We ran AM05 on AuAlSiSe4 in I-4 and found that its volume is 23.8 Å³/atom.
We ran PBEsol+D3 on CdZnO2 in P3m1 (+1% uniaxial strain along [1-100]) and found that its volume is 13.8 Å³/atom.